First-principles data

compound	symmetry	theory	result	measured
InAs	-	hybrid DFT (HSE06)	calculated bandgap energy 0.43 eV	band gap 0.35 eV (zincblende, 300 K)
La3AcO4F4	R3m, rhombohedral	hybrid DFT (HSE06)	calculated bandgap energy 5.72 eV	-
ZrOSCl6	P-1, triclinic	r2SCAN+rVV10	magnetic moment 0.00 Bohr magnetons per atom	-
Li2MoO4	I-4, tetragonal	hybrid DFT (HSE06)	calculated bandgap energy 5.81 eV	-
Pd2CdH2	I4/mmm, tetragonal	DFT (r2SCAN)	average volume per atom 10.8 Å³ per atom	-
Li2ReRu2Ir3	P-6m2, hexagonal	DFT (r2SCAN)	magnetic moment 0.00 Bohr magnetons per atom	-
TaPdAu	Pnma, orthorhombic	DFT (r2SCAN)	D_calc 16.50 g cm⁻³; energy relative to competing phases -13 meV/atom; E_coh 5.48 eV per atom; density of states at the Fermi level 0.45 per eV per atom	-
Hf3TiC2Cl4	P3m1, trigonal	r2SCAN+rVV10	solar absorptance αs (flat surface) 51 %; plasmonic figure of merit −ε′/ε″ at 633 nm 0.00; R(633 nm) 51 %; polarization-dependent reflectance difference (633 nm) 34 points	-
Li2HgBr4	I-42m, tetragonal	PBEsol, for one domain at 0 K	absolute value of the piezoelectric charge constant d33 along the c axis 0.0 pC/N	-
ScNb2As	Cmcm, orthorhombic	DFT (r2SCAN)	average volume per atom 18.4 Å³ per atom	-
Cs2ThCl6	Fm-3m, cubic	hybrid DFT (HSE06)	calculated bandgap energy 6.39 eV	-
ZnSiTe3	C222_1, orthorhombic	r2SCAN+rVV10	calculated bandgap energy 1.13 eV	-
Ba2BiMgO6	Fm-3m, cubic	DFT (r2SCAN)	D_calc 6.90 g cm⁻³; energy relative to competing phases 69 meV/atom; E_coh 4.69 eV per atom; density of states at the Fermi level 0.55 per eV per atom	-
SrIrP	I4_1md, tetragonal	DFT (r2SCAN)	magnetic moment 0.00 Bohr magnetons per atom	-
Ba2IrNbO6	P4/mmm, tetragonal	DFT (r2SCAN)	calculated smallest direct gap 0.84 eV	-
Cs2MoCl6	I4/mmm, tetragonal	time-dependent LDA	main EELS peak energy (TDDFT) 22.8 eV	-